First-principles data

Q: What does rev-vdW-DF2 give for the reaction SiBr2* → SiBr* + Br* on Sc/Si-terminated ScSi(010) (axes c < a < b) (remark: this method missed its lab check; no saddle was found on the path)?
A: The E_max(proposed path) − E(adsorbed reactant) is 0.00 eV and the apparent activation energy along the proposed path, relative to the reactant in the gas phase is -3.41 eV.